DFT results

Ti4MgC2N3 (Immm), ion: Cu, by: interstitial, directions: 1 by r2SCAN (on a learned potential's structures, which DFT didn't relax again where its forces were small, with any size correction from that potential's own relaxations) -> diffusion barrier of interstitial copper along the most favourable path 1.13 eV
Sc2Ba2O5 (Cmmm), He interstitial defect (He_{i}) by r2SCAN meta-GGA -> binding energy (BE) of one additional He atom -0.46 eV, relaxation volume Ω_rel of an interstitial helium atom 2.5 Å³, total magnetic moment of the cell with one extra He atom relative to the pristine cell 0.00 μB
RhPO4 (C2/m) by TASK -> computed energy difference ΔE_g between the smallest direct and fundamental band gaps in TASK 0.00 eV
VScO4 (Cmcm) by r2SCAN+rVV10 -> net magnetization 0.0 Bohr magnetons per atom
V2Al4O9 (P-3c1) by r2SCAN+U -> highest magnetic moment on any atom 1.53 μB, magnetization 0.00 T, energy of the lowest non-ferromagnetic order relative to the ferromagnetic state -2 meV per magnetic atom
Ge5SiAs4 (C2/m) by HSE06 hybrid DFT -> computed minimum direct band gap 1.93 eV, computed fundamental gap including spin–orbit effects 1.81 eV
InTe (R3m) by r2SCAN+rVV10 -> shear modulus 14 GPa, Young's modulus 34 GPa
Ga2ZnTi (P4/mmm), (101) surface by r2SCAN meta-GGA -> vacuum work function 4.1 eV
CaTbPd2P2 (P63/mmc), (11-28) surface by r2SCAN meta-GGA -> vacuum work function 3.9 eV
Sn4InTe2 (R-3m) by r2SCAN meta-GGA -> bulk modulus 26 GPa
VLi2F6 (P4_2/mnm) by r2SCAN+rVV10 (remark: the magnetic order is undecided) -> highest magnetic moment on any atom 0.77 μB, magnetization 0.13 T, energy of the lowest non-ferromagnetic order relative to the ferromagnetic state 0.0 meV per magnetic atom
Ti2TaCN2 (P4/nmm), anion: N by r2SCAN meta-GGA -> energy change on hydrolysis to give NH3 -1.05 eV per H₂O
In2NaSbN4 (Pmn2_1) by r2SCAN+rVV10 -> V/N 15 Å^3/atom
Sn3Ti4CaO12 (P-1) by DFT (PBEsol) -> bulk modulus 54 GPa
MgSi4C4O (P3m1) by DFT (PBEsol) -> theoretical density 3.26 g/cm3, E_compound − E_competing phases 25 meV/atom
Zn3Cd2I8 (P2_1/m) by r2SCAN+rVV10 -> net magnetization 0.0 Bohr magnetons per atom
Zn7HfTaO4N5 (Cc) by r2SCAN meta-GGA -> theoretical density 7.00 g/cm3, E_compound − E_competing phases 55 meV/atom, cohesive energy (E_coh) 4.51 eV/atom
TlP (P-3m1) by r2SCAN+rVV10 -> V/N 24 Å^3/atom
Hg2Zr2Hf3C2N2 (R-3m) by DFT (PBEsol) -> ΔE_f -1.2 eV/atom
Ir8MgBa7F48 (P1) by r2SCAN meta-GGA (remark: with spin-orbit coupling) -> E_compound − E_competing phases 31 meV/atom
Y6Zr3N8F2 (R-3m), compare: mixture by BEEF-vdW -> formation energy calculated with the BEEF-vdW functional -2.013 eV/atom, BEEF-vdW ensemble spread in E_form 0.243 eV/atom, spread in the energy relative to the mixture of competing phases 9 meV/atom, proportion of ensemble members predicting it to be more stable than the competing-phase mixture 1 %
HfEu2N3 (P-3m1) by r2SCAN meta-GGA (remark: the magnetic order is undecided) -> net magnetization 2.2 Bohr magnetons per atom
Pt6Sn5 (C2/c) by DFT (PBEsol) -> net magnetization 0.0 Bohr magnetons per atom
InGa3B4O12 (R-3) by r2SCAN+rVV10 -> bulk modulus 209 GPa